{"compound": "MnO2", "space_group": "P6_3mc", "method": "r2SCAN+U+rVV10", "effective density of states for holes at T = 300 K [per cm³]": 1.2e+21, "VB1–VB2 splitting in the spin channel of the VBM [eV]": 0.00, "ΔE to VB top of opposite spin [eV]": 0.18}
{"compound": "C14H14IMnO6", "space_group": "P2_1", "method": "r2SCAN+rVV10", "formation enthalpy [eV per atom]": -0.31}
{"compound": "RuB", "space_group": "P6_3/mmc", "method": "r2SCAN", "size of the B NMR quadrupolar coupling C_Q [MHz]": 0.525, "highest-frequency B NQR line [MHz]": 0.263}
{"compound": "Ce5Y3N8", "space_group": "R-3m", "method": "r2SCAN", "magnetic moment [μB per atom]": 0.00}
{"compound": "BiFeSbO6", "space_group": "P312", "method": "r2SCAN", "energy span of the magnon dispersion [meV]": 66}
{"compound": "Nb5MnRu10B4", "space_group": "P4/m", "method": "r2SCAN", "computed band gap [eV]": 0.00}
{"compound": "TlHgUBr6", "space_group": "P-31c", "method": "r2SCAN+U", "atomic volume [Å³/atom]": 42.4}
{"compound": "ordered Cs0.5Rb1.5Te", "space_group": "P-4m2", "method": "r2SCAN+rVV10", "m_n* parallel to the (001) plane [m0]": 0.32, "conduction-band effective mass along c [m0]": 0.33}
{"compound": "Ca5SnSe6", "space_group": "C2/m", "method": "r2SCAN+rVV10", "average QTAIM charge of Ca [e]": 1.50, "average QTAIM charge of Sn [e]": 0.97, "average QTAIM charge of Se [e]": -1.41}
{"compound": "Ag7Nb(SO4)6", "space_group": "R-3", "method": "r2SCAN + spin-orbit coupling", "r²SCAN energy gap with spin-orbit interaction [eV]": 1.80}
{"compound": "Fr2Mg2Te3", "space_group": "C2/m", "method": "r2SCAN", "r2SCAN band gap without spin-orbit coupling [eV]": 2.03}
{"compound": "Sr3Rh2PaO9", "space_group": "C2/m", "method": "r2SCAN", "Rh-projected spin moment magnitude from a calculation with spin-orbit coupling [Bohr magnetons]": 0.25}